DFT results

[SevenNet-0 (machine-learned potential)] La6RhCo (R-3): bulk modulus = 34 GPa
[r2SCAN+rVV10] Bi2O6Sr (P-31m, #162), point defect Co_Bi, 1 of 6 replaced: net spin moment of the cell = 2 μB, largest spin moment on one atom = 1.362 μB